Simulation summary

According to r2SCAN+rVV10, CsPbBr2Cl (Cmcm) has an electric field gradient Vzz at Br of -12.0 ×10²¹ V/m², an EFG asymmetry parameter η at the Br site of 0.27, a size of the Br NMR quadrupolar coupling CQ of 89.7 MHz, a highest ν_NQR(Br) of 45.4 MHz, an electric field gradient Vzz at Cl of 8.15 ×10²¹ V/m² and an EFG asymmetry parameter η at the Cl site of 0.41.

According to r2SCAN+rVV10, SbPoBr (P3m1) has a volume of 34 Å^3/atom.

According to r2SCAN, Co6RhIr (P-6m2) has a mean net atomic charge of Co from Bader analysis of 0.22 e, a mean net atomic charge of Rh from Bader analysis of -0.48 e and a mean net atomic charge of Ir from Bader analysis of -0.82 e.

According to r2SCAN, Hf2RuPdSb2 (I-42d) has an electron effective mass in the ab plane of 0.72 m₀ and a me* along c of 1.2 m₀.

According to r2SCAN, AgCrHfS4 (P2/m) has a ΔEf of -1.2 eV atom⁻¹.

At the r2SCAN+rVV10 level, Na2O2·8H2O (C2/c) shows a shear elastic modulus of 12.4 GPa, a modulus of elasticity in tension of 32.8 GPa, a transverse contraction ratio of 0.32, a mass per unit volume of 1.68 g/cm3, an inverse volume compressibility of 28.9 GPa and a universal anisotropy index (5G_V/GR + KV/KR − 6) of 0.59.

At the r2SCAN level, LaYSn6 (P4/mmm) shows a volume of 27 Å^3/atom.

At the HSE06 level, Ba3CaIrO6 (R-3c) shows a largest unsigned sphere-projected magnetic moment among iridium sites of 0.52 μ_B.